the aqueous cleavage of the Ge-O bond of GeH(SiH3)2-OH (a cluster model of SiGe) by OH⁻, 3 further explicit waters, etchant at 1 mol/L, associative path by B3LYP-D4/C-PCM (remark: this method missed its lab check) => increase in Gibbs energy at 25 °C across the pair of points setting the barrier in ωB97M-V 41.2 kJ/mol
aqueous Zr(OH)$_{3}$-OZr(OH)$_{3}$ + F⁻ reaction (Zr–O cleavage, ZrO$_{2}$ cluster model), 2 additional explicit water molecules, 1 M etchant, pathway in which the metal first binds the incoming group by B3LYP-D4/C-PCM (remark: this method missed its lab check; the metal has fewer neighbors than in many solids, so may react far more easily than its film; the metal may hold too few waters; ωB97M-V's barriers on metals are below measured ones; forms with a further bridge, which can be much lower, were left out) => increase in Gibbs energy at 25 °C across the pair of points setting the barrier in ωB97M-V 50.4 kJ/mol
Si–Si bond-breaking reaction between water and Si(OH)$_{3}$-Si(SiH$_{3}$)(GeH$_{3}$)$_{2}$ (a cluster representing SiGe) under aqueous conditions, 3 additional explicit water molecules, pure water, associative mechanism by B3LYP-D4/C-PCM (remark: this method missed its lab check) => increase in Gibbs energy at 25 °C across the pair of points setting the barrier in ωB97M-V 96.1 kJ/mol
aqueous oxidation of the Ge-Si bond in Ge(OH)$_{3}$-SiH$_{3}$, a cluster model of SiGe, by peracetic acid with HF, 3 additional explicit water molecules, 1 M preassociated etchant, stepwise oxidation by B3LYP-D4/C-PCM (remark: this method missed its lab check; ωB97M-V's barriers for Ge and SiGe are far above those from measured etch rates) => increase in Gibbs energy at 25 °C across the pair of points setting the barrier in ωB97M-V 49.8 kJ/mol
aqueous cleavage of the Ge-O bond of Ge(GeH3)2(OH)-OGeH3 (a cluster model of germanium's native oxide) by HF with H3O⁺, 3 more waters included explicitly, 1 mol dm⁻³ etchant with its components already associated, proceeds directly with no adduct by B3LYP-D4/C-PCM (remark: this method missed its lab check; a lower path may exist) => increase in Gibbs energy at 25 °C across the pair of points setting the barrier in ωB97M-V 13.5 kJ/mol
aqueous GeH$_{2}$(SiH$_{3}$)-SiH$_{3}$ + F⁻ reaction (Ge–Si cleavage, SiGe cluster model), 1 extra explicit H2O, 1 M etchant, direct path, no adduct by B3LYP-D4/C-PCM (remark: this method missed its lab check; with so few waters the barrier may be far off; ωB97M-V's barriers for Ge and SiGe are far above those from measured etch rates) => increase in Gibbs energy at 25 °C across the pair of points setting the barrier in ωB97M-V 144.1 kJ/mol
aqueous cleavage of the Ti-N bond of Ti(OOH)(OH)2-NHTi(OH)3 (a cluster model of titanium nitride in peroxide) by F⁻, 3 additional explicit water molecules, 1 M etchant, pathway in which the metal first binds the incoming group by B3LYP-D4/C-PCM (remark: this method missed its lab check; the metal has fewer neighbors than in many solids, so may react far more easily than its film; the metal may hold too few waters; ωB97M-V's barriers on metals are below measured ones; forms with a further bridge, which can be much lower, were left out) => increase in Gibbs energy at 25 °C across the pair of points setting the barrier in ωB97M-V 4.7 kJ/mol
Si-Si bond cleavage in SiF$_{3}$-SiH$_{2}$OH (a cluster model of silicon) by HF$_{2}$⁻ in aqueous solution, with 3 extra explicit water molecules and 1 M etchant, via an associative route by B3LYP-D4/C-PCM (remark: this method missed its lab check) => increase in Gibbs energy at 25 °C across the pair of points setting the barrier in ωB97M-V 75.2 kJ/mol
Si–N bond-breaking reaction between OH⁻ and SiF$_{2}$-NH in the Si3N4 model ring SiF$_{2}$NH(SiH$_{2}$NH)$_{3}$ under aqueous conditions, with 3 extra explicit water molecules and 1 M etchant, via an associative route by B3LYP-D4/C-PCM (remark: this method missed its lab check; ωB97M-V's Si-N barriers are far below those from measured etch rates) => increase in Gibbs energy at 25 °C across the pair of points setting the barrier in ωB97M-V 54.1 kJ/mol
Zr-O bond-breaking step in the wet etch of Zr(OH)$_{3}$-OSi(OH)$_{3}$ (cluster model of Zr silicate) by aqueous HF with H$_{3}$O⁺, 3 additional explicit water molecules, 1 M preassociated etchant, incoming ligand binds to the metal first by B3LYP-D4/C-PCM (remark: this method missed its lab check; the metal has fewer neighbors than in many solids, so may react far more easily than its film; the metal may hold too few waters; ωB97M-V's barriers on metals are below measured ones; forms with a further bridge, which can be much lower, were left out) => increase in Gibbs energy at 25 °C across the pair of points setting the barrier in ωB97M-V 69.2 kJ/mol
aqueous-phase rupture of the Ta–N linkage in TaO(OH)$_{2}$-NHTaO(OH)$_{2}$, a molecular model of surface-oxidised tantalum nitride, by H$_{2}$O$_{2}$ whose O–O bond stays unbroken, 3 additional explicit water molecules, 1 M etchant, pathway in which the metal first binds the incoming group by B3LYP-D4/C-PCM (remark: this method missed its lab check; the metal has fewer neighbors than in many solids, so may react far more easily than its film; the metal may hold too few waters; ωB97M-V's barriers on metals are below measured ones; forms with a further bridge, which can be much lower, were left out) => increase in Gibbs energy at 25 °C across the pair of points setting the barrier in ωB97M-V 33.2 kJ/mol
the aqueous cleavage of the Si-N bond of Si(NH2)F2-N(SiH3)2 (a cluster model of silicon nitride) by water (helped by NH3), 3 further explicit waters, etchant at 1 mol/L, associative path by B3LYP-D4/C-PCM (remark: this method missed its lab check; ωB97M-V's Si-N barriers are far below those from measured etch rates) => increase in Gibbs energy at 25 °C across the pair of points setting the barrier in ωB97M-V 36.6 kJ/mol